Computed values

gas-phase dissociative ionization e⁻ + MgCp(CF3) → MgCp + CF3⁺ + 2 e⁻ by r2SCAN-D4//ωB97X-D3(BJ) (remark: not checked against measurements) -> thermochemical threshold energy at 0 K 11.81 eV